| formula | system | functional | remark | segregation energy at the most stable site, relative to the most stable site in bulk Cu (negative = bound) [eV] |
|---|---|---|---|---|
| tantalum at the Σ5 [001](210) symmetrical tilt grain boundary in fcc copper | solute concentration per unit boundary area: 1.17 nm⁻² | r2SCAN | this method missed its lab check | -0.55 |